Simulation summary

We ran B3LYP-D4/C-PCM with no outer waters on [Zr(C2H5NO2)(OH)2(H2O)4]2+ (solvent: water) (distorted dodecahedral, singlet, ligand bound by 2 carboxyl O, protonated at amine N; ligand, in any protonation state: glycinate) and found that its shortest zirconium–carboxyl oxygen bond length is 2.284 Å, its max r(Zr–O) for bound carboxyl O is 2.442 Å, its length of the shortest Zr–OH bond is 1.996 Å, its longest Zr–OH bond is 2.009 Å, its shortest Zr–O(water) distance is 2.313 Å and its length of the longest zirconium–water bond is 2.370 Å.
We ran binary-encounter-Bethe (BEB) theory on Hartree-Fock orbitals with an ωB97M-V threshold on gaseous Fe(allyl) (name: (allyl)iron) (remark: not checked against measurements; Hartree-Fock's electronic state may differ from DFT's; a ground state's spin is unsure) and found that its total ionization cross section at an incident electron energy of 50 eV is 10.8 Å², its total ionization cross section at an incident electron energy of 70 eV is 11.1 Å², its total ionization cross section at an incident electron energy of 100 eV is 10.8 Å², its total ionization cross section at an incident electron energy of 200 eV is 8.63 Å², its total ionization cross section at an incident electron energy of 500 eV is 5.22 Å² and its total ionization cross section at an incident electron energy of 1000 eV is 3.22 Å².